First-principles data

| compound | case | theory | remark | result |
|---|---|---|---|---|
| monoclinic hafnium(IV) oxide | Sr–Si defect pair (Sr_Hf–Si_Hf), charge -1, spin 1/2, about C1 symmetry, nucleus: Si with 5 O at 1.67 to 1.84 Å, part of the defect, 3.0 Å from the atom with the most spin | DD-PBE0 on HSE06 geometries | this charge is never the stable one | spin-up minus spin-down electron count in the atom's Voronoi cell -0.003 electrons |
| 4H-carborundum | F–C defect pair (F_C–C_Si), 4H polytype, charge +2, spin 1/2, on the hexagonal site of Si and the quasi-cubic site of C, about Cs symmetry, nucleus: Si with 4 C at 1.89 to 1.97 Å, 3.16 Å from the atom with the most spin | DFT-HSE06 | - | spin-up minus spin-down electron count in the atom's Voronoi cell 0.036 electrons; s-projected spin magnetization within the atom's PAW sphere 0.013 electrons; l = 1 component of the spin population in the atom's PAW sphere 0.015 electrons; N_d↑ − N_d↓ in the atom's PAW sphere 0.001 electrons |